cubic diamond (C), Mg_{C}-O_{C}, charge -1, spin 1/2, about Cs symmetry, nucleus: C with 4 C at 1.53 to 1.54 Å, 3.7 Å from the atom with the most spin, mean of 2 alike / HSE06 / isotropic ¹³C hyperfine coupling constant: 11.9 MHz / dipolar ¹³C hyperfine coupling constant T (A∥ = a_iso + 2T): 1.46 MHz / Voronoi atomic spin population ρ: 0.010 electrons / local s-channel spin population (PAW-sphere projection): 0.002 electrons / spin-up minus spin-down p occupation in the atom's PAW sphere: 0.006 electrons
4H-SiC [P63mc], Be on Si's site next to Sc on Si's site, 4H polytype, charge -2, spin 1/2, on the hexagonal site of Si and the quasi-cubic site of Si, about Cs symmetry, nucleus: C with 3 Si at 1.84 Å and 1 Be at 1.87 Å, 2.93 Å from the atom with the most spin, mean of 2 alike / r²SCAN on HSE06 geometries (remark: in a test radical the isotropic part was over 25% off the all-electron value) / isotropic ¹³C hyperfine coupling constant: 16.1 MHz / dipolar ¹³C hyperfine coupling constant T (A∥ = a_iso + 2T): 3.92 MHz